DFT results

* Cu2O(100) with 5.6 bridging OH per nm² (a model of copper's native oxide), carrying the product of Mo(cht)(CO)3 → Mo(cht)(CO)2* + CO, reaction Mo(cht)(CO)2* + H2 → Mo(cht)(CO)(H2)* + CO, 1.43 nm² surface unit cell, gas-phase pressure of 10 Pa: transition-state theory on rev-vdW-DF2//r2SCAN+rVV10 (remark: not checked against measurements; an unconfirmed saddle; the adsorbed and transition states count from slightly different forms of the surface; with estimated vibrations) log10 of the net rate per site in s⁻¹ at 150 °C, for this reaction in the absence of competing ones -11.7, log10 of the net rate per site in s⁻¹ at 250 °C, for this reaction in the absence of competing ones -8.6, log10 of the net rate per site in s⁻¹ at 350 °C, for this reaction in the absence of competing ones -6.5, log10 of the net rate per site in s⁻¹ at 450 °C, for this reaction in the absence of competing ones -5.0